First-principles data

1. TiN (Fm-3m), In on N's site, rich limits set by the pure elements or spontaneous vacancies, ignoring other compounds: r2SCAN (remark: not checked against measurements) heat of solution of bulk indium at the Ti-rich limit 8.69 eV, heat of solution of bulk indium at the N-rich limit 10.90 eV